Calculated properties

Within r²SCAN+rVV10, Al0.75Sc0.25N in the zinc blende structure with As on 2.08% of anion sites (stress-free, one quasi-random Al36Sc12N47As cell) is found to have an ECN(As) of 4.0 and an average length of bonds to As of 2.311 Å.